Dy3Ga2Sn3 (space group P-62m) / r2SCAN meta-GGA (remark: 4f moments left out) / magnetic moment per atom: 0.00 μB/atom
Ba2Pt2Ag (space group Immm) / r2SCAN meta-GGA / magnetic moment per atom: 0.00 μB/atom
CuGaGe2P4 (space group I-4) / r²SCAN+rVV10 / magnetic moment per atom: 0.00 μB/atom
CdO5Sn2 (space group Cmcm) / r²SCAN+rVV10 / magnetic moment per atom: 0.00 μB/atom
Au2O9Pd6 (space group P-1) / r2SCAN meta-GGA / magnetic moment per atom: 0.00 μB/atom
AsBGa2S2 (space group P3m1) / r²SCAN+rVV10 / magnetic moment per atom: 0.00 μB/atom
Be2PoTe (space group I-42d) / r²SCAN+rVV10 / magnetic moment per atom: 0.00 μB/atom
O9Te3W (space group P31c) / r²SCAN+rVV10 / magnetic moment per atom: 0.00 μB/atom
C4NNb4Sc (space group I4/mmm) / DFT (PBEsol) / magnetic moment per atom: 0.00 μB/atom
ReSi4Ta (space group P4/mmm) / r2SCAN meta-GGA / magnetic moment per atom: 0.00 μB/atom
MoN3Y (space group C2/c) / r2SCAN meta-GGA / magnetic moment per atom: 0.00 μB/atom
BiNi2O7Y (space group Imma) / r²SCAN+U / magnetic moment per atom: 0.17 μB/atom
Al3Co2Mn (space group P-3m1) / r2SCAN meta-GGA / magnetic moment per atom: 0.77 μB/atom
As4FO8Ta (space group P4mm) / HSE06 hybrid DFT / magnetic moment per atom: 0.00 μB/atom
ammonium chloride (NH4Cl) (space group P4/nmm) / rev-vdW-DF2 / magnetic moment per atom: 0.00 μB/atom
Ag2ZnSiO4 (space group I-4) / r2SCAN meta-GGA / magnetic moment per atom: 0.00 μB/atom
LaNi2B2C (space group I4/mmm) / r2SCAN meta-GGA / magnetic moment per atom: 0.00 μB/atom
ordered CaSn0.5Ge0.5Te2 (space group Cm) / r²SCAN+rVV10 / magnetic moment per atom: 0.00 μB/atom
Al4Pt (space group C2/m) / r2SCAN meta-GGA / magnetic moment per atom: 0.00 μB/atom
Al3BrGa2I8Se (space group P1) / r2SCAN meta-GGA / magnetic moment per atom: 0.00 μB/atom
Na2LiSrCa2Mg3Sb2PTe3 (space group Cm) / r²SCANh / magnetic moment per atom: 0.00 μB/atom
FeGe2O16TaTi4 (space group C2/m) / r²SCAN+U / magnetic moment per atom: 0.00 μB/atom
ZnGa2SnP4 (space group I-4) / HSE06+D3 / magnetic moment per atom: 0.00 μB/atom
Be7Cu4Ni (space group R-3m) / r2SCAN meta-GGA / magnetic moment per atom: 0.00 μB/atom